DFT results

Within HSE06, a two-dimensional structure of Pt3NiO8 is found to have an ionization potential of 8.58 eV.
The (100) face of YMn2PN in #63 (slab thickness = 3.6 Å) was studied in PBEsol+SOC, where its highest spin magnetic moment among all atomic sites equals 3.599 μB and its max. abs. orbital moment on a single atom equals 0.018 μB.
Within MACE-MPA-0 (machine-learned potential), W4C3Si in #194 is found to have an elastic stiffness constant C44 of 70.72 GPa and a Poisson's ratio (Voigt–Reuss–Hill average) of 0.368.
Within r2SCAN, V_P^0 (site 2 of 3) in Al7P3As3Sb in #44 (28-site supercell) (remark: doubtful) is found to have a total spin magnetic moment of the cell of 0.125 μB and a highest spin magnetic moment among all atomic sites of 0.014 μB.
V_Sn^0 in CsKZnSn in #11 (32 atoms per supercell, pure elements as reference) was studied in PET-OMat-S+D3(BJ) (machine-learned potential), where its E_f equals 1.82 eV.
Within PBEsol, P_N (next to 6 Ti) in VTiCN in #160 (1 out of 8) is found to have a DOS near EF (about ±0.4 eV) of 0.483 states/eV per atom.
Within r2SCAN, BaFeCuGa5 in C2/m is found to have a net magnetic moment μ of 0.23 Bohr magnetons per atom.
I_Te (4-fold site) in Sc3Te4 in #2 (1 out of 20) was studied in PET-MAD-S 1.6 (machine-learned potential), where its energy of substitution equals 0.40 eV.
The (100) surface of Ca2MoO5 in C2 (12.9 Å film) was studied in MGGAC, where its electron affinity (EA) equals 2.52 eV.
TiNbAl2 in P4/mmm was studied in MS0, where its DOS near EF (about ±0.4 eV) equals 0.570 states/eV per atom.
Within r2SCAN, the (0001) face of C40 niobium digermanide (slab thickness = 9.0 Å) is found to have a DOS near EF (about ±0.2 eV) of 0.794 states/eV per atom.
Within r2SCAN+rVV10, Mg_Zn in Ca3ZnMnO6 in #167 (1 out of 4) (remark: not the ground state) is found to have a total spin magnetic moment of the cell of 12 μB and a highest spin magnetic moment among all atomic sites of 2.607 μB.
Within DD-PBE0, Sr6AsP2At3 in #12 is found to have a calculated band gap Eg of 2.42 eV.
Within PBEsol, the (110) surface of Ca3SnSe4 in P4/mmm (14.7 Å film) is found to have a γ_surf of 0.40 J/m2.
Within PBEsol, H_i^0 in Hf5ZrC3N3 in #156 (36 atoms per supercell, pure elements as reference) is found to have an E_f of 1.21 eV.
Y4As3Sb in #65 was studied in HSE06 (remark: doubtful: it includes the strain energy of another functional's geometry), where its formation energy per atom equals -1.69 eV atom⁻¹.
Within GW (G₀W₀@r2SCAN), CdZn4O5 in #44 is found to have a calculated widest band gap in the vicinity of the Fermi level of 1.423 eV and a calculated ε(lowest unoccupied) − ε(highest occupied) of 1.423 eV.
S_Se (site 1 of 2) in BPSe4 in #16 (1 out of 32) was studied in r2SCAN+D3(BJ)-ATM (remark: doubtful: it includes the strain energy of another functional's geometry), where its energy of substitution equals -0.45 eV.
MgCd3Se2Te2 in #8 was studied in PBEsol, where its harmonic mean of the directional hole effective masses equals 0.204 m₀, its Hill shear modulus equals 14.27 GPa, its Hill-averaged Young's modulus equals 38.70 GPa, its highest Γ-point phonon frequency of the simulation cell equals 277.5 cm-1, its Poisson's ratio (Voigt–Reuss–Hill average) equals 0.356 and its polycrystalline longitudinal sound velocity equals 3.487 km/s.
Within HSE06, La2Cu3Ga in #69 is found to have a DOS near EF (about ±0.4 eV) of 0.679 states/eV per atom.
Within HSE06, Al_In^0 (site 2 of 2) in In2Al3BAs6 in #8 (36-site supercell) is found to have a calculated widest band gap in the vicinity of the Fermi level of 1.200 eV and a calculated ε(lowest unoccupied) − ε(highest occupied) of 1.200 eV.
V_Pt^0 (site 2 of 3) in Y2RhPt5 in #55 (32 atoms per supercell, pure elements as reference) was studied in r2SCAN, where its E_f equals 1.77 eV.
Y5PdIn4 in #123 was studied in PET-OMAD-S (machine-learned potential) (remark: without LO-TO splitting), where its highest Γ-point phonon frequency equals 162 cm-1.
Te substituting for I in Mo3S3I in R-3 (1 in 4) was studied in r2SCAN-L (remark: doubtful: it includes the strain energy of another functional's geometry), where its energy of substitution equals 0.69 eV.